[DFT (r2SCAN)] nickel indium bismuth antimonide Ni6In2BiSb (Pmm2), Mn_Ni defect (next to 1 Bi, 2 In, 6 Ni and 2 Sb), 16.7% Mn doping: density of states within about 0.4 eV of the Fermi energy = 0.572 states/eV per atom, degree of spin polarisation around EF = -22.67 %, net magnetic moment of the simulation cell (spin only) = 4.164 μB, largest atomic spin magnetic moment = 3.117 μB
[DFT-LDA] Sr2Y2CP2 (P-6m2), V_Y⁰ defect (3-fold site), 28-site supercell: density of states within about 0.4 eV of the Fermi energy = 0.417 states/eV per atom
[DFT (PBE)] InLiO (P4/mmm), F substituting for O, 1 in 8: density of states within about 0.4 eV of the Fermi energy = 0.148 states/eV per atom
[DFT (PBEsol)] Ca-Sc-Pt compound CaScPt4 (F-43m), Sc_Ca⁰ defect, 24-site supercell: density of states within about 0.4 eV of the Fermi energy = 0.673 states/eV per atom
[DFT (r2SCAN)] ZrTiGeSi3 (C2): density of states within about 0.4 eV of the Fermi energy = 0.329 states/eV per atom
[DFT (r2SCAN)] nickel antimony sulfide (P2_13), Se_S defect, 1-in-8 replacement: density of states within about 0.4 eV of the Fermi energy = 0.410 states/eV per atom
[DFT (PBE)] Rb-K-Bi compound RbK3Bi8 (P-4m2) (remark: doubtful): density of states within about 0.4 eV of the Fermi energy = 0.548 states/eV per atom
[DFT (r2SCAN)] Ni-Cu-Zn compound NiCu2Zn (P4/mmm), Zn_Ni⁰ defect, 32-site supercell: density of states within about 0.4 eV of the Fermi energy = 0.314 states/eV per atom